Y2Sr2N3 (space group R-3m, No. 166) by DFT (r2SCAN) => density 4.69 g/cm³, energy above the lowest-energy combination of other phases 58 meV/atom, cohesive energy 5.10 eV per atom, density of states at the Fermi level 0.10 per eV per atom
cristobalite-type BPO4 (space group I-4, No. 82) by r²SCAN+rVV10 => density 2.85 g/cm³, energy above the lowest-energy combination of other phases -182 meV/atom, cohesive energy 6.06 eV per atom [measured: density = 2.81 g/cm³]
Hf3CaS6 (space group I41/amd, No. 141) by r²SCAN+rVV10 => density 5.88 g/cm³, energy above the lowest-energy combination of other phases 54 meV/atom, cohesive energy 5.96 eV per atom, density of states at the Fermi level 0.39 per eV per atom
LiO2 (space group R-3m, No. 166) by DFT-LDA => density 2.60 g/cm³, energy above the lowest-energy combination of other phases 12 meV/atom, density of states at the Fermi level 0.31 per eV per atom
Hg5Pd3Na (space group P4/nmm, No. 129) by DFT (r2SCAN) => density 12.31 g/cm³, energy above the lowest-energy combination of other phases 50 meV/atom, cohesive energy 1.94 eV per atom, density of states at the Fermi level 0.34 per eV per atom
ZrGe (space group Pnma) by DFT (r2SCAN) => density 7.23 g/cm³, energy above the lowest-energy combination of other phases -27 meV/atom, cohesive energy 5.65 eV per atom, density of states at the Fermi level 0.17 per eV per atom
VBO4 (space group P3121, No. 152) by r²SCAN+U => density 2.94 g/cm³, energy above the lowest-energy combination of other phases 7 meV/atom
Sn13Ga10Ba4 (space group I-43m, No. 217) by DFT (r2SCAN) => density 6.00 g/cm³, energy above the lowest-energy combination of other phases -4 meV/atom, cohesive energy 3.26 eV per atom, density of states at the Fermi level 0.48 per eV per atom